DFT-LDA gives the (110) surface plane of cubic IrMn2Si in F-43m (film thickness 8.1 Å) (remark: doubtful) a work function of 4.80 eV.

r²SCAN+SOC gives the (010) surface of Sc3PTe in P21/m (5.8 Å film) a work function of 3.26 eV.

vdW-DF-C09 gives the (110) surface plane of tetragonal Zn4Pt5Sc in P4/mmm (film thickness 4.1 Å) a work function of 4.46 eV.

r2SCAN meta-GGA gives the (101) surface plane of tetragonal Sn2Pd4Ca in I4/mcm (film thickness 14.5 Å) a work function of 4.09 eV.

rVV10 gives a sheet of HfTiSe2Te2 in Cm (1 layer) a work function of 5.10 eV.

HSE06 hybrid DFT gives the (10-10) surface plane of hexagonal Cr2Mo in P63/mmc (film thickness 8.2 Å) a work function of 4.52 eV.

DFT-LDA gives the (110) surface plane of γ-CuBe (film thickness 3.8 Å) a work function of 5.16 eV.

r²SCAN+SOC gives the (001) surface plane of tetragonal Ti2Ge in P4/nmm (film thickness 14.2 Å) a work function of 3.66 eV.

vdW-DF3-opt1 predicts that the (100) surface of La2Pd2Ge in P4/mbm (11.3 Å film) has a work function of 3.05 eV.

r²SCAN+SOC predicts that the (110) surface plane of cubic InCuAgHf in F-43m (film thickness 6.9 Å) has a work function of 4.53 eV.

DFT-LDA gives a freestanding sheet of monoclinic TaHfS2Se2 in Cm (N = 2 layers) (remark: doubtful) a work function of 5.18 eV.

HSE06+D3(BJ) predicts that a freestanding sheet of monoclinic ReMoS3Te in Pm (N = 3 layers) (remark: doubtful) has a work function of 3.82 eV.

DFT (PBEsol) predicts that the (11-20) surface plane of rhombohedral ordered ScSe0.5S0.5 in R3m (film thickness 9.1 Å) has a work function of 3.28 eV.

r2SCAN meta-GGA predicts that the (0001) surface plane of trigonal Al2Ti6O in P-3m1 (film thickness 4.6 Å) has a work function of 4.57 eV.

r2SCAN meta-GGA gives the (100) surface plane of tetragonal AlNi2Ti2 in P4/mbm (film thickness 6.7 Å) a work function of 3.94 eV.

HSE06 hybrid DFT predicts that the (110) surface of Mn4CuAl5 in P4/mmm (3.9 Å film) (remark: doubtful) has a work function of 4.32 eV.

r²SCAN+SOC gives the (001) surface plane of monoclinic Nb8Ta3 in C2/m (film thickness 6.2 Å) a work function of 3.74 eV.

r²SCAN+rVV10 gives the (100) surface plane of tetragonal CuPd2Zr in I4/mmm (film thickness 5.9 Å) a work function of 4.26 eV.

HSE06 hybrid DFT gives the (10-10) surface plane of hexagonal In5PtY3 in P-62m (film thickness 6.4 Å) a work function of 3.79 eV.

r2SCAN meta-GGA gives the (100) surface plane of orthorhombic AgW in Cmme (film thickness 6.3 Å) a work function of 4.08 eV.

rev-vdW-DF2 gives the (100) surface plane of tetragonal NiZrGe in P4/nmm (film thickness 13.3 Å) a work function of 4.15 eV.

HSE06 hybrid DFT gives the (100) surface plane of tetragonal Ir2Ti2Y in I4/mmm (film thickness 6.3 Å) a work function of 3.90 eV.

HSE06 hybrid DFT predicts that the (110) surface plane of tetragonal Ag3RuSc4 in P4/mmm (film thickness 4.6 Å) has a work function of 3.48 eV.

HSE12s gives a (10-10) surface slab of Au6Ca2Sb (~11 Å thick, indexed on the ordered crystal's axes, outermost Au replaced by Pt) a work function of 4.04 eV.

GAM gives the (110) surface of Rh4PtGa5 in P4/mmm (8.3 Å film) a work function of 4.55 eV.

HISS predicts that the (101) surface of La5YAg4 in P4/mmm (11.0 Å film) has a work function of 3.30 eV.

HSE06 hybrid DFT predicts that the (001) surface plane of tetragonal In6Ir4Ba in I-42m (film thickness 9.9 Å) has a work function of 3.92 eV.

HSE06 hybrid DFT gives the (11-20) surface of Zr4GeC2As in P-6m2 (8.4 Å film) a work function of 3.46 eV.

DFT (PBEsol) predicts that the (0001) surface plane of trigonal In3Rh2 in P-3m1 (film thickness 5.5 Å) has a work function of 4.49 eV.

r²SCAN+SOC gives the (100) surface plane of monoclinic Zn2AgPd8 in C2/m (film thickness 6.5 Å) a work function of 4.72 eV.

DFT (PBEsol) predicts that the (010) surface plane of orthorhombic AlZn5Y6 in Cmmm (film thickness 22.5 Å) has a work function of 3.55 eV.

r2SCAN meta-GGA gives the (100) surface of PrMnGe in P4/nmm (4.0 Å film) (remark: doubtful: the cell isn't fully relaxed) a work function of 2.59 eV.